At the LAK on r2SCAN geometries level, an In atom (neighbours O at 2.02, 2.09, 2.13, 2.24, 2.30 and 2.46 Å; nearest metal Ga at 2.98 Å; 3.12 Å from the defect) at interstitial H (charge 0; as H on metal; nearest metals Zn at 1.8 Å, Ga at 2.0 Å, Zn at 2.7 Å, In at 3.1 Å and Ga at 3.1 Å) in amorphous InGaZnO4 cooled from the melt at 270 K/ps (remark: a learned potential made the glass; the structure isn't a minimum in HSE06; the isotropic part lacks core polarization; this form is never the stable one in HSE06) shows a ¹¹⁵In isotropic hyperfine coupling constant of -34.7 MHz, a weakest principal hyperfine coupling to the indium-115 nucleus of -33.8 MHz, an intermediate-magnitude principal value of the ¹¹⁵In hyperfine tensor of -34.0 MHz and a ¹¹⁵In A-tensor principal value (largest by absolute value) of -36.1 MHz.